Task: estimate the HISS result for O vacancy with added N near the amorphous Al₂O₃/amorphous InGaZnO₄ interface (within non-crystalline InGaZnO₄, 2.5 Å from interface no. 2) (remark: one site in one model; a nearby site is lower; a lower state of another sort isn't counted; a lower structure may be missing; includes a wider rearrangement of the stack; not checked against measurements).
Answer: binding energy Eb referenced to an isolated N atom, positive for a bound state, with the defect charge unchanged at +2 4.05 eV

Q: What does r²SCAN give for O vacancy with added N near the amorphous HfO₂/amorphous InGaZn₄O₇ interface (within non-crystalline InGaZn₄O₇, 0.6 Å from interface no. 1) (remark: one site in one model; not checked against measurements)?
A: The binding energy Eb referenced to an isolated N atom, positive for a bound state, with the defect charge unchanged at +1 is 4.09 eV and the binding energy Eb referenced to an isolated N atom, positive for a bound state, with the defect charge unchanged at 0 is 5.02 eV.

Task: estimate the r²SCAN result for O vacancy with added N near the amorphous SiO₂/amorphous InGaZnO₄ interface (within non-crystalline SiO₂, 0.3 Å from interface no. 1) (remark: one site in one model; a nearby site is lower; a lower state of another sort isn't counted; includes a wider rearrangement of the stack; not checked against measurements).
Answer: binding energy Eb referenced to an isolated N atom, positive for a bound state, with the defect charge unchanged at +2 3.21 eV, binding energy with respect to atomic N (positive = exothermic binding) at EF = EV of amorphous InGaZnO₄ 4.34 eV, energy gain on capture of a free N atom (positive if bound), Fermi level at the centre of the a-InGaZnO₄ gap 3.58 eV and Eb(N) at EF = EC of a-InGaZnO₄ (vs. free N atom, Eb > 0 means bound) 4.90 eV

Q: What does HSE06 give for O vacancy with added N near the amorphous Al₂O₃/amorphous InGaZn₄O₇ interface (within non-crystalline InGaZn₄O₇, 2.2 Å from interface no. 1) (remark: one site in one model; a lower structure may be missing; the passivant doesn't stay bonded at the defect; includes a wider rearrangement of the stack; not checked against measurements)?
A: The binding energy with respect to atomic N (positive = exothermic binding) at EF = EV of amorphous InGaZn₄O₇ is 4.96 eV.

Task: estimate the r2SCAN+rVV10 result for an O vacancy with added N near the interface of amorphous HfO2 on monolayer WSe2 (within non-crystalline HfO₂, 2.0 Å from interface no. 1) (remark: one site in one model; not checked against measurements).
Answer: binding energy Eb referenced to an isolated N atom, positive for a bound state, with the defect charge unchanged at 0 6.50 eV

Q: What does HISS give for O vacancy with added N near the amorphous HfO₂/amorphous In₂O₃ interface (within non-crystalline HfO₂, 5.4 Å from interface no. 1) (remark: one site in one model; not checked against measurements)?
A: The binding energy Eb referenced to an isolated N atom, positive for a bound state, with the defect charge unchanged at 0 is 5.40 eV.

Task: estimate the HISS result for the N-decorated O vacancy close to the interface of HfO₂ on Si(001) (0.3 Å into the amorphous HfO2 from interface 1, the upper (001) face of Si against HfO2) (remark: one site in one model; the defect moves or rebonds away from this site; a nearby site is lower; not checked against measurements).
Answer: binding energy Eb with respect to a free N atom (EF at the Si CBM, Eb > 0 if bound) 7.22 eV

Task: estimate the HSE06 result for O vacancy with added N near the amorphous HfO₂/amorphous In₃GaZn₂O₈ interface (within non-crystalline HfO₂, 0.1 Å from interface no. 1) (remark: one site in one model; not checked against measurements).
Answer: binding energy Eb referenced to an isolated N atom, positive for a bound state, with the defect charge unchanged at 0 4.91 eV

Task: estimate the HISS result for O vacancy with added N near the amorphous HfO₂/amorphous InGa₃Zn₂O₈ interface (within non-crystalline HfO₂, 2.0 Å from interface no. 1) (remark: one site in one model; not checked against measurements).
Answer: binding energy Eb referenced to an isolated N atom, positive for a bound state, with the defect charge unchanged at 0 5.29 eV

Task: estimate the r²SCAN result for O vacancy with added N near the amorphous Al₂O₃/amorphous InGa₃Zn₂O₈ interface (within non-crystalline InGa₃Zn₂O₈, 0.8 Å from interface no. 2) (remark: one site in one model; a lower structure may be missing; includes a wider rearrangement of the stack; not checked against measurements).
Answer: binding energy Eb referenced to an isolated N atom, positive for a bound state, with the defect charge unchanged at +2 1.30 eV and binding energy with respect to atomic N (positive = exothermic binding) at EF = EV of amorphous InGa₃Zn₂O₈ 2.32 eV

Task: estimate the r²SCAN result for an O vacancy with added N near the interface of amorphous Al2O3 on bixbyite In2O3(001) (0.0 Å into the bixbyite In2O3 from interface 1) (remark: one site in one model; includes a wider rearrangement of the stack; not checked against measurements).
Answer: binding energy Eb referenced to an isolated N atom, positive for a bound state, with the defect charge unchanged at +2 2.75 eV, binding energy Eb referenced to an isolated N atom, positive for a bound state, with the defect charge unchanged at +1 3.46 eV and E_bind referenced to a free N atom (Fermi energy at the VBM of bixbyite-phase In₂O₃, positive if favorable) 3.51 eV

Q: What does HISS give for an O vacancy with added N near the interface of amorphous Al2O3 on amorphous In3GaZn2O8 (0.4 Å into the amorphous In3GaZn2O8 from interface 1) (remark: one site in one model; not checked against measurements)?
A: The binding energy Eb referenced to an isolated N atom, positive for a bound state, with the defect charge unchanged at +1 is 2.98 eV and the binding energy Eb referenced to an isolated N atom, positive for a bound state, with the defect charge unchanged at 0 is 3.83 eV.

Q: What does HISS give for an O vacancy with added N near the interface of SiO2 on Si3N4 (within non-crystalline Si₃N₄, 0.2 Å from interface no. 1) (remark: one site in one model; the carrier is trapped on other atoms nearby; not checked against measurements)?
A: The binding energy Eb referenced to an isolated N atom, positive for a bound state, with the defect charge unchanged at -1 is 7.23 eV and the Eb(N) at EF = EC of a-Si₃N₄ (vs. free N atom, Eb > 0 means bound) is 7.23 eV.

Task: estimate the r²SCAN result for an O vacancy with added N near the interface of orthorhombic Hf0.5Zr0.5O2(100) on amorphous SiO2 (orthorhombic Hf₀.₅Zr₀.₅O₂ side, distance to interface 1 = 0.7 Å) (remark: one site in one model; includes a wider rearrangement of the stack; its depth differs with its charge; not checked against measurements).
Answer: binding energy (positive if bound) relative to a free N atom (Fermi level at the VBM of orthorhombic Hf0.5Zr0.5O2) 4.89 eV